{"formula": "baddeleyite (zirconium dioxide)", "case": "N_O–N_O center, charge +2, spin 1, on the O site with 3 Zr at a mean 2.09 Å and the O site with 3 Zr at a mean 2.09 Å, about C1 symmetry, nucleus: Zr with 6 O at 2.03 to 2.31 Å and 1 N at 2.35 Å, 3.13 Å from the atom with the most spin", "xc": "DD-PBE0 on HSE06 geometries", "remark": "the ground state is unsure; the isotropic part lacks core polarization", "⁹¹Zr anisotropic hyperfine coupling constant b (A∥ = a + 2b) [MHz]": -3.80}
{"formula": "surface-fluorinated monoclinic ZrO₂(-111) (F coverage: 18.0 atoms/nm²)", "case": "reaction Zr* + 4 F* + CF3COOH(g) → Zr vacancy + ZrF3(CF3COO)(g) + HF(g) at a top Zr atom (originally bonded to 6 F; already out on the surface, 6.4 Å from its lattice site), restructured surface, 1.33 nm² supercell", "xc": "RPBE//r2SCAN+rVV10", "remark": "r2SCAN+rVV10 missed its lab check on which materials etch; the surface has many rebuilt forms, and lower ones may exist; the surface is metastable, as it has a lower form", "ΔE_overall per atom removed [eV]": 1.37}